DFT results

Sr4GeTe2 (space group I-42d, #122), (101) surface
functional: r2SCAN+rVV10
remark: may be polar
surface energy: 0.69 J/m²

YPdPt2 (space group P4/mmm, #123), (110) surface
functional: LDA
surface energy: 2.10 J/m²

LiMo3O2N2 (space group P21/m, #11), (001) surface
functional: r²SCAN
surface energy: 6.05 J/m²

Mg13In4Al12 (space group I-43m, #217), (310) surface
functional: r²SCAN
surface energy: 0.72 J/m²

Mg3Co2 (space group P4132), (100) surface
functional: r²SCAN
surface energy: 1.18 J/m²

SbTe5 (space group P2/m), (10-1) surface
functional: r2SCAN+rVV10
remark: perhaps lowered by a distortion
surface energy: 0.43 J/m²

cubic double perovskite Ba2MgWO6, (110) surface
functional: r²SCAN
surface energy: 1.16 J/m²

BaMgI4 (space group I41/a, #88), (123) surface
functional: r2SCAN+rVV10
surface energy: 0.27 J/m²

Y2WIr3 (space group R-3m, #166), (20-25) surface
functional: r²SCAN
surface energy: 2.16 J/m²

Ca4La4IrPd31Al8 (space group Pmmm), (100) surface
functional: r²SCAN
surface energy: 1.31 J/m²

CsPdGa2 (space group R-3m), (0001) surface
functional: r2SCAN+rVV10
surface energy: 0.44 J/m²

La7Nb (space group Fm-3m, #225), (111) surface
functional: LDA
surface energy: 0.70 J/m²

MnPtI4 (space group P42/mcm, #132), (110) surface
functional: r2SCAN+U+rVV10
surface energy: 0.04 J/m²

K15Ga7Al8O27(NH)(OH)F3 (space group P1), (001) surface
functional: r²SCAN
remark: perhaps lowered by a distortion
surface energy: 1.08 J/m²

ErPt2 Laves phase, (311) surface
functional: r²SCAN
surface energy: 1.70 J/m²

SrCu2GeSe4 (space group Ama2, #40), (010) surface
functional: r²SCAN
surface energy: 0.48 J/m²

Ac2Te2O7 (space group Fd-3m, #227), (110) surface
functional: r²SCAN
remark: perhaps lowered by a distortion
surface energy: 0.27 J/m²

BaCu6Si2 (space group Cmcm, #63), (100) surface
functional: r²SCAN
surface energy: 1.15 J/m²

PdAu2O4 (space group Fddd, #70), (111) surface
functional: r²SCAN
surface energy: 1.08 J/m²

zinc-blende InAs (space group F-43m), (311) surface
functional: r2SCAN+rVV10
surface energy: 0.85 J/m²
experimental value: InAs (F-43m): surface energy 0.43 J/m² (single crystal, (110) face, indentation)

Cd2V2O7 (space group I41md), (101) surface
functional: r2SCAN+U
remark: may be polar
surface energy: 0.93 J/m²

BaNiO2 (space group Cmcm, #63), (010) surface, spin-restricted
functional: r2SCAN+rVV10
surface energy: 0.71 J/m²

Sr2BeSb2 (space group I-42d, #122), (100) surface
functional: r2SCAN+rVV10
remark: may be polar
surface energy: 0.90 J/m²

Zr3Zn17 (space group Im-3, #204), (100) surface
functional: r²SCAN
surface energy: 1.31 J/m²

NaGaO2 (space group Pnma, #62), (015) surface
functional: r2SCAN+rVV10
surface energy: 0.96 J/m²

Hf2Ni2InSb (space group I-42d, #122), (111) surface, spin-restricted
functional: r²SCAN
remark: may be polar
surface energy: 2.01 J/m²

KSc6Zr2N9 (space group Cmmm, #65), (010) surface
functional: r²SCAN
remark: may be polar
surface energy: 1.13 J/m²

NiAs-type NbS (space group P63/mmc), (10-10) surface
functional: r²SCAN
surface energy: 0.84 J/m²

LaRuGe (space group Pnma), (101) surface
functional: r²SCAN
surface energy: 0.80 J/m²

Ba3CaCu5Ag (space group P21/m), (001) surface
functional: r²SCAN
surface energy: 0.36 J/m²

Y7AlTcSi7O28 (space group P1, #1), (001) surface
functional: r²SCAN
surface energy: 1.09 J/m²

Nb5S6F6 (space group C2/c, #15), (001) surface
functional: r2SCAN+rVV10
surface energy: 0.12 J/m²